Compound; Space group; System; Theory; Remark; Calculated smallest valence-to-conduction band gap at the same k-point [eV]; observed
ZnSnTe2; P-6m2; -; HSE06@PBE; doubtful; 0.868; -
Zr8O13; R-3; -; DFT (PBE); -; 0.799; -
GeBi4Te7; P-3m1; +2.25% shear strain between [1-100] and [0001]; PBE0; -; 1.290; unstrained GeBi4Te7 (P-3m1): band gap = 0.21 eV (electrical resistivity)
scheelite-type silver perrhenate; -; -; HSE06@PBE; -; 3.917; -
ordered AlTe0.5Se0.375S0.125; P3m1; -3.6% biaxial strain in the (0001) plane, other dimensions held; r2SCAN meta-GGA; -; 1.902; -
MgScGaO4; R3m; +1.5% biaxial strain in the (0001) plane; DFT (PBEsol); -; 3.232; -
Sc2Ge2Te5; P-3m1; -; GW (G0W0 from PBEsol); -; 1.001; -
Na2In2S3; C2/m; +0.8% biaxial strain in the (010) plane; DFT (PBE); -; 1.365; -
cubic tin dioxide; Pa-3; at 8 GPa; HSE06@PBE; -; 2.695; SnO2 (P42/mnm): band gap = 3.5 eV (n-type electrode)
scheelite-type NaO4I; I41/a; -; HSE06@PBE; -; 3.955; -
PbSbAsO6; P312; -; r2SCAN meta-GGA; -; 3.013; -
hafnium disulfide; -; two-dimensional (2D) nanosheet, -2% uniaxial strain along a shortest lattice vector; HSEsol; -; 2.722; -